First-principles data

formula & symmetry & functional & remark & energy of mixing from HfNbSe2Te2 and HfNbS2Te2 in the Cm structure [meV/atom] \\
\hline
ordered HfNbSe$_{1.5}$S$_{0.5}$Te$_{2}$ & P1, no. 1 & LDA & doubtful: it includes the strain energy of another functional's geometry & 4.324 \\